DFT-HSE06 predicts that O vacancy decorated with 2 F atoms near the amorphous HfO2/amorphous SiO2 interface (0.8 Å into the amorphous SiO2 from interface 1) (remark: one site in one model; a nearby site is lower; a lower state of another sort isn't counted; not checked against measurements) has an E_B (bound if positive) relative to 2 separate interstitial F atoms at 4.8 Å in a-SiO2, for E_F = E_VBM(a-HfO2) of 6.13 eV.